First-principles data

HSE06 predicts that an O vacancy in a stack of orthorhombic Hf0.5Zr0.5O2 between TiN(111) electrodes (4.4 Å from the surface atomic plane of the electrode at interface 1, on an orthorhombic Hf0.5Zr0.5O2 site coordinated to 2 Hf and 1 Zr, areal concentration 6.3×10¹³ cm⁻²) (remark: one site in one model; includes a false magnetism of the electrode; unstable Bader basins) has a number of electrons donated to the metal gate by the defect, Bader partitioning of 0.36.

LAK predicts that an O vacancy in an m-HfO2(001) stack contacted on both sides by TaC(001) electrodes (in monoclinic HfO2, 4.7 Å from the outermost electrode layer at interface 2, site with 3 Hf nearest neighbours, areal density 7.5×10¹³ cm⁻²) (remark: one site in one model) has a number of electrons donated to the metal gate by the defect, Bader partitioning of 0.48.

r2SCAN predicts that H_i in an amorphous-Al2O3 stack bounded by Mo(110) electrodes, with 6.2 more O atoms per nm² (interface 1, 5.0 Å from the electrode's outer plane, in the amorphous Al2O3 film, 8.9×10¹³ /cm²) (remark: one site in one model) has a number of electrons donated to the metal gate by the defect, Bader partitioning of 0.30, a hydrogen Bader charge of 0.61 e and a H–O bond length, the shortest bond of the H atom of 0.970 angstrom.

r2SCAN predicts that La in place of Hf in the a-HfO2 stack between TiN(001) electrodes, with an added 5.2 O/nm² (interface 1, 2.9 Å from the electrode's outermost plane, site bonded to 1 N and 7 O, 8.6×10¹³ /cm²) (remark: one site in one model) has a number of electrons donated to the metal gate by the defect, Bader partitioning of -0.38, a La–O bond length, the shortest bond of the La atom of 2.27 angstrom and a lanthanum Bader charge of 2.18 e.

PBEsol gives F_O in an amorphous-SiO2 stack between W(110) electrodes carrying 1.8×10¹⁴ additional O per cm² (interface 1, 3.0 Å from the electrode's outermost plane, site bonded to 1 Si and 2 W, 8.8×10¹³ /cm²) (remark: one site in one model; the defect moves or rebonds away from this site) a number of electrons donated to the metal gate by the defect, Bader partitioning of 0.57 and a fluorine Bader charge of -0.87 e.

r2SCAN predicts that oxygen vacancy in TaN(001)/a-HfO2/TaN(001) stack with oxygen content raised by 4.8 atoms per nm² (in the a-HfO2 dielectric, 9.6 Å from the terminating plane of the electrode at interface 2, first shell of 4 Hf, density per area 8.0×10¹³ cm⁻²) (remark: one site in one model; unstable Bader basins) has a number of electrons donated to the metal gate by the defect, Bader partitioning of 0.00.

LAK gives interstitial oxygen in a monoclinic HfO2(010) stack between W(110) electrodes (1.7 Å from the outermost atomic plane of the electrode at interface 1, 9.4×10¹³ cm⁻²) (remark: one site in one model) a number of electrons donated to the metal gate by the defect, Bader partitioning of -1.02 and an oxygen Bader charge of -1.36 e.

HSE06 gives the Cl_O substitution in the TaN(001)/amorphous Al2O3/TaN(001) sandwich containing 4.8 extra O per nm² (interface 1, 2.0 Å from the electrode's outermost plane, site bonded to 2 Al and 1 Ta, 8.0×10¹³ /cm²) (remark: one site in one model) a number of electrons donated to the metal gate by the defect, Bader partitioning of 0.46 and a chlorine Bader charge of -0.80 e.

r2SCAN predicts that La on Zr's site in a stack of orthorhombic Hf0.5Zr0.5O2 between W(001) electrodes with 6.0 more O per nm² (interface 1, 2.7 Å from the electrode's outer plane, site bound to 7 O, 7.5×10¹³ /cm²) (remark: one site in one model) has a number of electrons donated to the metal gate by the defect, Bader partitioning of -0.62, a La–O bond length, the shortest bond of the La atom of 2.3 angstrom and a lanthanum Bader charge of 2.09 e.

r2SCAN predicts that Si at the position of one Hf atom in amorphous HfO2 between Ru(0001) electrodes (interface 1, 3.0 Å from the electrode's outermost plane, site bonded to 5 O and 3 Ru, 10.5×10¹³ /cm²) (remark: one site in one model; includes another atom's leaving its site) has a number of electrons donated to the metal gate by the defect, Bader partitioning of -0.18, a Si–O bond length, the shortest bond of the Si atom of 1.61 angstrom and a silicon Bader charge of 3.30 e.

HSE06 gives F_O in an amorphous-SiO2 stack between Ru(0001) electrodes carrying 1.1×10¹⁴ additional O per cm² (interface 1, 2.4 Å from the electrode's outermost plane, site bonded to 1 Ru and 1 Si, 10.5×10¹³ /cm²) (remark: one site in one model; run without spin) a number of electrons donated to the metal gate by the defect, Bader partitioning of 0.48 and a fluorine Bader charge of -0.88 e.

PBEsol predicts that La at Hf's lattice site in an m-HfO2(001) stack between Ti3AlC(001) electrodes (interface 1, 2.8 Å from the electrode's outer plane, site bound to 6 O, 7.5×10¹³ /cm²) (remark: one site in one model) has a number of electrons donated to the metal gate by the defect, Bader partitioning of -0.05 and a lanthanum Bader charge of 1.96 e.

PBEsol gives interstitial O in a stack of amorphous HfO2 and amorphous SiO2 between TiN(001) electrodes with 1.7 more O per nm² (2.0 Å from the electrode's outer plane at interface 2 (with the amorphous SiO2), 8.6×10¹³ per cm²) (remark: one site in one model) a number of electrons donated to the metal gate by the defect, Bader partitioning of -0.79 and an oxygen Bader charge of -1.13 e.

PBEsol predicts that nitrogen on oxygen's site in a stack of monoclinic HfO2(010) sandwiched between Pt(111) electrodes (interface 1, 1.3 Å from the electrode's outermost plane, site bonded to 2 Hf and 1 Pt, 9.4×10¹³ /cm²) (remark: one site in one model; the defect moves or rebonds away from this site) has a number of electrons donated to the metal gate by the defect, Bader partitioning of -0.04 and a nitrogen Bader charge of -0.94 e.

HSE06 predicts that Cl_i in an amorphous-SiO2 stack bounded by Mo(110) electrodes, with 1.8 more O atoms per nm² (1.9 Å from the outermost atomic plane of the electrode at interface 1, 8.9×10¹³ cm⁻²) (remark: one site in one model) has a number of electrons donated to the metal gate by the defect, Bader partitioning of -0.55 and a chlorine Bader charge of -0.60 e.

PBEsol predicts that interstitial H in a stack with an a-Al2O3 dielectric and W(110) top and bottom electrodes (1.1 Å from the outermost atomic plane of the electrode at interface 1, 8.8×10¹³ cm⁻²) (remark: one site in one model) has a number of electrons donated to the metal gate by the defect, Bader partitioning of -0.32 and a hydrogen Bader charge of -0.43 e.

PBEsol predicts that Cl on O's site in a stack of amorphous SiO2 between TaN(001) electrodes with 4.0 more O per nm² (2.5 Å from the electrode's outer plane at interface 1, at a site bonded to 1 Si + 1 Ta, 8.0×10¹³ per cm²) (remark: one site in one model) has a number of electrons donated to the metal gate by the defect, Bader partitioning of 0.50 and a chlorine Bader charge of -0.74 e.

LAK gives Ti on Hf's site in a stack of monoclinic HfO2(010) between Mo(110) electrodes with 5.6 more O per nm² (3.2 Å from the electrode's outer plane at interface 1, in the monoclinic HfO2, at a site bonded to 7 O, 9.4×10¹³ per cm²) (remark: one site in one model) a number of electrons donated to the metal gate by the defect, Bader partitioning of -0.06 and a titanium Bader charge of 2.36 e.

r2SCAN predicts that F at the position of one O atom in amorphous Al2O3 between Pt(111) electrodes (interface 1, 2.5 Å from the electrode's outermost plane, site bonded to 2 Al and 1 Pt, 9.9×10¹³ /cm²) (remark: one site in one model) has a number of electrons donated to the metal gate by the defect, Bader partitioning of 0.42, a F–Al bond length, the shortest bond of the F atom of 1.88 angstrom and a fluorine Bader charge of -0.93 e.

r2SCAN predicts that oxygen vacancy in TiN(001)/a-ZrO2/TiN(001) stack with oxygen content raised by 5.2 atoms per nm² (in the a-ZrO2 dielectric, 3.9 Å from the terminating plane of the electrode at interface 2, first shell of 3 Zr, density per area 8.6×10¹³ cm⁻²) (remark: one site in one model; the defect moves or rebonds away from this site; includes another atom's leaving its site) has a number of electrons donated to the metal gate by the defect, Bader partitioning of 0.69 and a minimum Zr-Zr distance across the vacant site of 3.45 angstrom.

LAK gives oxygen vacancy in TiN(001)/a-Al2O3/TiN(001) stack with oxygen content raised by 5.2 atoms per nm² (in the a-Al2O3 dielectric, 3.9 Å from the terminating plane of the electrode at interface 1, first shell of 3 Al, density per area 8.6×10¹³ cm⁻²) (remark: one site in one model) a number of electrons donated to the metal gate by the defect, Bader partitioning of 0.88.